{"compound": "RbKPdBr4", "space_group": "#47", "system": "6 GPa", "method": "PET-MAD-S 1.6 (machine-learned potential)", "remark": "without LO-TO splitting", "highest optical phonon frequency at Γ [cm^-1]": 266}
{"compound": "NaZnP", "space_group": "#187", "method": "PET-OMAD-S (machine-learned potential)", "remark": "without LO-TO splitting", "highest optical phonon frequency at Γ [cm^-1]": 346}
{"compound": "RbMgBi", "space_group": "#129", "system": "-0.75% (110) biaxial strain", "method": "LDA", "remark": "without LO-TO splitting", "highest optical phonon frequency at Γ [cm^-1]": 249}
{"compound": "BaAg2SnO4", "space_group": "#23", "method": "HISS", "remark": "without LO-TO splitting", "highest optical phonon frequency at Γ [cm^-1]": 678}
{"compound": "BeZnGeSiAs4", "space_group": "#82", "method": "HSE03", "remark": "without LO-TO splitting", "highest optical phonon frequency at Γ [cm^-1]": 509}
{"compound": "Al4NP2As", "space_group": "#25", "system": "ε = +1% along [001], all other strain components zero", "method": "r²SCAN", "remark": "without LO-TO splitting", "highest optical phonon frequency at Γ [cm^-1]": 538}
{"compound": "SnPt2Se6", "space_group": "#12", "method": "r²SCAN+rVV10", "remark": "without LO-TO splitting", "highest optical phonon frequency at Γ [cm^-1]": 238}
{"compound": "B2 TlY", "method": "LDA", "remark": "without LO-TO splitting", "highest optical phonon frequency at Γ [cm^-1]": 103}
{"compound": "MgGeP2", "space_group": "#115", "system": "uniaxial strain ε = -1% along [100]", "method": "PET-OMat-S (machine-learned potential)", "remark": "without LO-TO splitting", "highest optical phonon frequency at Γ [cm^-1]": 374}
{"compound": "SbAsO4", "space_group": "I41/a", "method": "LDA", "remark": "without LO-TO splitting", "highest optical phonon frequency at Γ [cm^-1]": 726}
{"compound": "Sr2Sc2O5", "space_group": "#12", "method": "GGA-PBEsol", "remark": "without LO-TO splitting", "highest optical phonon frequency at Γ [cm^-1]": 600}
{"compound": "MgLa2Ga3", "space_group": "P4/mmm", "method": "GGA-PBEsol", "remark": "without LO-TO splitting", "highest optical phonon frequency at Γ [cm^-1]": 216}